1. unsaturated bond on a Si atom bonded to three O atoms, close to the interface of SiO2 on Si(001), 3.1 Å into the amorphous SiO2 from interface 1, total charge 0, reaction: Si• + HF → Si-F + H: LC-ωPBE + transition-state theory with a kT/h prefactor (remark: one path at one site in one model; not checked against measurements) log10(k_f/s⁻¹) with zero-point energy correction at 125 °C 3.3, log10(k_f/s⁻¹) with zero-point energy correction at 400 °C 7.4
2. a regular Si-O bond near the interface of SiO2 on Si0.5Ge0.5(001) strained to Si, 0.8 Å into the amorphous SiO2 from interface 1, total charge 0, reaction: among the atoms of Si-O + H2O, a step that breaks O-H and forms Si-O, Si-O and O-H: RPBE + transition-state theory with a kT/h prefactor (remark: one path at one site in one model; a more direct path may be much lower; not checked against measurements) log10(k_f/s⁻¹) with zero-point energy correction at 125 °C -12.7, log10(k_f/s⁻¹) with zero-point energy correction at 400 °C -2.0, common logarithm of the zero-point-corrected back-reaction rate in s⁻¹ at 125 °C 4.3, common logarithm of the zero-point-corrected back-reaction rate in s⁻¹ at 400 °C 8.0